First-principles data

- Sr2NiNbO6 (space group I4/m, tetragonal): r2SCAN (remark: the magnetic order is undecided) magnetization M 0.00 μB per atom
- TlAsTeO6 (space group P312, trigonal): r2SCAN magnetization M 0.00 μB per atom
- Ca2HgO3 (space group R-3m, rhombohedral): r2SCAN magnetization M 0.00 μB per atom
- YbLu2F8 (space group Cm, monoclinic): r2SCAN magnetization M 0.00 μB per atom